Crystal & System & Functional & Remark & Result \\
\hline
hydroxylated monoclinic HfO2(-111), with 2.3 terminal OH and 2.3 bridging OH per nm² & surface O atom (bonded to H and Hf, and to Ta of the adsorbate; 0.1 Å above the adsorbate-free surface's top heavy atom) beside the adsorbed product of the step O-H* + Ta(NMe2)5 → O-Ta(NMe2)4* + HNMe2, coverage 0.76 per nm² & HSE06 ΔSCF on r2SCAN+rVV10 geometries & its lab check passed, but had no case like this; the product may have lower forms & binding energy Eb of the oxygen 1s level with respect to the vacuum level of the surface without adsorbates (calibrated to one measured line) 536.57 eV; O 1s core-level shift with respect to the substrate line 1.38 eV \\
Ti3AlC(001)/a-HfO2/Ti3AlC(001) MIM structure & added O atom (bonded to 1 Al at 1.85 Å, 1 Hf at 2.02 Å and 2 Ti at 2.22 to 2.36 Å; 1.2 Å outside the electrode's outer plane) at interstitial O (1.2 Å outside the electrode's outer plane) in a stack & PBEsol ΔSCF on r2SCAN geometries & atoms' shifts narrowly missed their lab check; one small model of the interface; includes a wider rearrangement of the stack; the stack's own moments are left out; the oxide's binding energies are probably too high & O 1s XPS peak position in binding energy (EF = 0, calibrated to one measured peak) 531.10 eV \\
α-cristobalite SiO2(101) surface with 4.9 single silanol groups per nm² & O atom (in C10H10O3Sc; bonded to 2 O) of the adsorbed product of the step O-Sc(C5H5)2* + O3 → O-Sc(C5H5)(C5H5O3)* (earlier: ScCp3 binds at O-H and loses Cp as CpH), 0.61 nm⁻² coverage & HSE06 ΔSCF on r2SCAN+rVV10 geometries & its lab check passed, but had no case like this; the product may have lower forms; less sure, as electrons probably drifted into a level that the hole pulls down & binding energy Eb of the oxygen 1s level with respect to the vacuum level of the surface without adsorbates (calibrated to one measured line) 539.91 eV; O 1s core-level shift with respect to the substrate line 1.96 eV \\
H-terminated Ge(100)-(2×1) (one H per dimer atom) & O atom (in HO3Ru; bonded to Ru) of reacted RuO4 (split into GeHO3Ru (with GeH from the slab, on Ge) and O (on Ge)), 0.78 nm⁻² coverage & r2SCAN ΔSCF on r2SCAN+rVV10 geometries & its lab check passed, but had no case like this; other products may be lower; less sure, as electrons probably drifted into a level that the hole pulls down & binding energy Eb of the oxygen 1s level with respect to the vacuum level of the surface without adsorbates (calibrated to one measured line) 535.10 eV \\
hydroxylated wurtzite ZnO(0001) with a bridging OH density of 5.6 × 10¹⁴ cm⁻² & O atom (in C5H13InNO; bonded to H and In, and to Zn of the surface; accepting an H bond from O) of the adsorbed product of the step O-InMe(dmp)* + H2O → O-In(OH)(dmp)* + CH4 (earlier: InMe2(dmp) binds at O-H and loses Me as CH4; dmp = 3-dimethylaminopropyl), 0.92 nm⁻² coverage & r2SCAN ΔSCF on r2SCAN+rVV10 geometries & its lab check passed, but had no case like this; the slab has an unscreened polarization field; the slab's own field lowers the top's lines by roughly 0.2 eV against the substrate's; the product may have lower forms & binding energy Eb of the oxygen 1s level with respect to the vacuum level of the surface without adsorbates (calibrated to one measured line) 534.07 eV; O 1s core-level shift with respect to the substrate line 0.79 eV; initial-state O 1s chemical shift referenced to the substrate signal -0.15 eV \\
chlorinated rutile TiO2(110), with 2.6 terminal Cl and 2.6 bridging Cl per nm² & O atom (bonded to H and C; donating an H bond to O) of intact adsorbed HCOOH, 0.87 nm⁻² coverage & PBEsol ΔSCF on r2SCAN+rVV10 geometries & its lab check passed, but had no case like this & binding energy Eb of the oxygen 1s level with respect to the vacuum level of the surface without adsorbates (calibrated to one measured line) 539.70 eV; O 1s core-level shift with respect to the substrate line 3.17 eV \\
diamond(111), with one H on each top C atom & O atom (in OH; bonded to H, and to C of the surface) of reacted atomic O (turned into OH (with H from the slab, on C)), coverage 1.14 per nm² & HSE06 ΔSCF on r2SCAN+rVV10 geometries & other products may be lower & binding energy Eb of the oxygen 1s level with respect to the vacuum level of the surface without adsorbates (calibrated to one measured line) 536.40 eV \\
clean h-La2O3(0001) surface & surface O atom (bonded to 4 La; 0.8 Å below the adsorbate-free surface's top heavy atom) beside reacted XeF2 (split into Xe (on La) and 2 × F (on La)), 0.83 nm⁻² coverage & HSE06 ΔSCF on r2SCAN+rVV10 geometries & its lab check passed, but had no case like this; other products may be lower; a little less sure, as it converged slowly & binding energy Eb of the oxygen 1s level with respect to the vacuum level of the surface without adsorbates (calibrated to one measured line) 533.27 eV \\
a-HfO2 and a-SiO2 between two TiN(001) electrodes (+1.7 O/nm²) & O atom (bonded to 2 Si at 1.59 to 1.66 Å with an angle of 166°; 2.2 Å from the defect's centre; 4.0 Å into the amorphous SiO2 from the electrode's outer plane) at an O vacancy (2.0 Å into the amorphous SiO2 from the electrode's outer plane) in a stack & PBEsol ΔSCF on r2SCAN geometries & atoms' shifts narrowly missed their lab check; one small model of the interface; the stack has a lower, rebuilt form; the oxide's binding energies are probably too high & O 1s XPS peak position in binding energy (EF = 0, calibrated to one measured peak) 531.57 eV \\
bare Cu2O(111) & surface O atom (bonded to 2 Cu, and to Si of the adsorbate; 0.3 Å above the adsorbate-free surface's top heavy atom) beside reacted SiH3(NiPr2) (split into C6H16NSi (on Cu and O) and H (on Cu)), coverage 0.81 per nm² & r2SCAN ΔSCF on r2SCAN+rVV10 geometries & its lab check passed, but had no case like this; another termination may be more stable; the surface is metastable, as it has a lower form; includes a rearrangement of the slab; other products may be lower & binding energy Eb of the oxygen 1s level with respect to the vacuum level of the surface without adsorbates (calibrated to one measured line) 536.28 eV; O 1s core-level shift with respect to the substrate line 0.54 eV; initial-state O 1s chemical shift referenced to the substrate signal -0.34 eV; ΔBE_final(O 1s) vs. substrate peak 0.88 eV \\
bare β-Ga2O3 (010) surface & O atom (bonded to C, and to Ga of the surface; O-C 1.25 Å, O-surface Ga 1.98 Å) of intact adsorbed Mo(CO)6, 0.73 nm⁻² coverage & HSE06 ΔSCF on r2SCAN+rVV10 geometries & its lab check passed, but had no case like this; the surface is metastable, as it has a lower form & binding energy Eb of the oxygen 1s level with respect to the vacuum level of the surface without adsorbates (calibrated to one measured line) 538.13 eV; O 1s core-level shift with respect to the substrate line 1.84 eV \\
bare, unpassivated (110) In0.5Ga0.5As & O atom (bonded to O, and to Ga and In of the surface) of intact adsorbed O2, 0.69 nm⁻² coverage & PBEsol ΔSCF on r2SCAN+rVV10 geometries & its lab check passed, but had no case like this; the alloy is an ordered stand-in; a bond of the surface opens; less sure, as electrons probably drifted into a level that the hole pulls down & binding energy Eb of the oxygen 1s level with respect to the vacuum level of the surface without adsorbates (calibrated to one measured line) 536.30 eV \\